Computed values

DFT-LDA run on post-aragonite calcium carbonate (space group Pmmn, orthorhombic), under 2 GPa pressure (remark: doubtful) finished: electron effective mass m* = 1.88 mₑ
r²SCAN run on Zn2VSe4 (space group I-4), +2.4% biaxial strain in the (001) plane, other dimensions held finished: density of states within about 0.2 eV of the Fermi energy = 0.301 states/eV per atom, electron spin polarization in an energy window around E_F = 100 %, maximum site-projected spin moment = 1.273 μB, ΔE vs. the undeformed cell = 6.792 meV per atom, average in-plane stress (tensile positive) = 1.822 GPa
DFT-LDA run on silicon carbide (space group P3m1, trigonal), (11-20)-plane biaxial strain: +2% finished: calculated lowest direct bandgap = 2.759 eV; vs experimental value: unstrained SiC (3C, F-43m): smallest direct gap = 6.0 eV (298 K)
SevenNet-l3i5 (machine-learned potential) run on Li2ZnGeS2Se2 (space group Fmm2, orthorhombic) finished: G_VRH = 16.12 GPa, VRH-averaged elastic modulus E = 42.42 GPa, Poisson's ratio (Voigt–Reuss–Hill average) = 0.315, polycrystalline longitudinal sound velocity = 4.118 km s⁻¹, polycrystalline shear wave velocity = 2.139 km s⁻¹, Θ_D (elastic) = 254.2 K
MACE-MPA-0 (machine-learned potential) run on zinc metasilicate (space group R-3c, rhombohedral) finished: G_VRH = 130.2 GPa, VRH-averaged elastic modulus E = 328.7 GPa, elastic stiffness coefficient c11 = 451.7 GPa, elastic stiffness coefficient c12 = 185.3 GPa, elastic stiffness coefficient c13 = 96.96 GPa, elastic stiffness coefficient c33 = 419.4 GPa
HSE run on AuCu2Al3 intermetallic (space group P4/mmm, tetragonal) (remark: doubtful: it includes the strain energy of another functional's geometry) finished: formation energy from the elements = -0.20 eV per atom
r²SCAN run on In2Al3AsP4 (space group R3m, rhombohedral), (0001)-plane biaxial strain: +0.8% finished: m_h* (harmonic average over directions) = 0.295 mₑ, ΔE vs. the undeformed cell = 1.515 meV per atom, average in-plane stress (tensile positive) = 1.304 GPa
mBEEF run on molybdenum ditelluride, atomically thin sheet finished: density of states within about 0.2 eV of the Fermi energy = 0.159 states/eV per atom